{"compound": "hexagonal close-packed aluminium", "system": "(0001) facet, 11.7 Å film", "measured": "Al (Fm-3m): mean surface energy 1.14 J/m² (in ultra high vacuum or helium)", "method": "MS2", "remark": "doubtful: it includes the strain energy of another functional's geometry", "surface energy per unit area [J m⁻²]": 0.92}
{"compound": "fluorite-type cobalt disilicide", "space_group": "Fm-3m", "system": "(111) facet, 15.5 Å film", "method": "SevenNet-0 (machine-learned potential)", "surface energy per unit area [J m⁻²]": 0.86}
{"compound": "ScFeCl6", "space_group": "R3", "method": "LDA", "E_f [eV/atom]": -1.68}
{"compound": "CdHgZnTe3", "space_group": "Imm2", "system": "(010) facet, 6.7 Å film", "method": "r2SCAN", "⟨dNN⟩ [angstrom]": 2.714, "film thickness measured between the outermost atomic centers [angstrom]": 4.992, "smallest interatomic separation [angstrom]": 2.607}
{"compound": "rhombohedral antimony tritelluride", "system": "Mg substitutional on Sb (MgSb), 25% Mg", "method": "LDA", "theoretical energy gap between occupied and unoccupied states [eV]": 0.000}
{"compound": "SnSi3", "space_group": "P3m1", "system": "neutral native Sn interstitial (Sn_i), 36-atom cell, Sn-rich", "method": "SevenNet-0 (machine-learned potential)", "formation enthalpy [eV]": 1.97}
{"compound": "Fe3Ni2", "space_group": "C2/m", "measured": "Fe0.6Ni0.4 (alloy, Fm-3m): ordered moment 2.44 μB (polycrystal, for Fe, 298 K, disordered, neutron scattering)", "method": "PBE", "electronic DOS in a window of about ±0.4 eV centered on the Fermi energy [states/eV per atom]": 1.052, "spin polarization near the Fermi level [%]": -49.79, "max. atomic spin moment ms [Bohr magnetons]": 2.627}
{"compound": "caesium peroxide", "space_group": "Immm", "system": "N substitutional on O (NO), 1 in 16", "method": "RPBE+D3", "total magnetic moment per cell [Bohr magnetons]": 1, "max. atomic spin moment ms [Bohr magnetons]": 0.437}